Calculations on FeK₂O₃ in #60 with r2SCAN+U yield a shear modulus of elasticity of 19 GPa and an E of 51 GPa. Calculations on Nb₂CeCaO₈ in #5 with DFT (r2SCAN) yield a shear modulus of elasticity of 55.8 GPa and an E of 147 GPa. Calculations on Ni₅O₆ in #166 with DFT (r2SCAN) yield a shear modulus of elasticity of 91 GPa and an E of 239 GPa. With r2SCAN+U, we obtain for VB₂O₄ in #9 a shear modulus of elasticity of 92 GPa and an E of 233 GPa. Calculations on GaIn₂Mg₅ in #140 with DFT-LDA yield a shear modulus of elasticity of 6 GPa and an E of 18 GPa. Calculations on Mg3Al13O2 in P-3m1 with DFT (r2SCAN) yield a shear modulus of elasticity of 50 GPa and an E of 126 GPa. Calculations on Sr5Nb4O15 in P321 with DFT (r2SCAN) yield a shear modulus of elasticity of 62 GPa and an E of 160 GPa. Calculations on AgPdMg₂GeSb in #24 with r2SCAN+rVV10 yield a shear modulus of elasticity of 28 GPa and an E of 76 GPa.